DFT results

Q: What does r2SCAN meta-GGA give for Ga3PtZr4 (Pmm2)?
A: The ε1 at 633 nm is -1.2 and the imaginary permittivity ε″ at 633 nm is 17.